{"compound": "AlGaSi2O6", "space_group": "P31m", "method": "HSE06", "remark": "doubtful: it includes the strain energy of another functional's geometry", "energy of mixing from GaSiO3 and AlSiO3 in the P-31m structure [meV/atom]": -17.86}